Simulation summary

| crystal | symmetry | theory | lattice thermal conductivity (LTC) along the highest-LTC direction, HSE06-BTE, 300 K [W m⁻¹ K⁻¹] |
|---|---|---|---|
| CuIn2PSe2 | I-4m2 | HSE06 | 8.82 |